At the r2SCAN meta-GGA level, TaPd₆Sn in P4/mmm, no. 123 shows an interband ε_2 at 0.5 eV of 17, an interband ε_2 at 0.75 eV of 21, an interband ε_2 at 1 eV of 41, an interband ε_2 at 1.25 eV of 52, an interband ε_2 at 1.5 eV of 38 and an interband ε_2 at 2 eV of 30. At the r2SCAN meta-GGA level, Hf₂BN in Cmcm, no. 63 shows a Drude plasma frequency of 4.28 eV, a root mean square (RMS) electron velocity on the Fermi surface of 6.15 ×10⁵ m/s, a ρ_0λ product of 17.5 ×10⁻¹⁶ Ω m², a lowest free-carrier plasma energy of 3.78 eV, a highest plasma frequency ω_p in any direction of 4.79 eV and a ρλ product along the best axis of 15.1 ×10⁻¹⁶ Ω m². According to r2SCAN meta-GGA, LaSc3Zn4 in P4/mmm has a net magnetization of 0.07 μB/atom. At the r2SCAN+rVV10 level, Rb₅KCl₆ in C2/m, no. 12 shows a m_h* along b of 3.9 m₀, a m*_h (5° off [101]) of 3.9 m₀ and a m*_h (5° off [10−1]) of 3.9 m₀.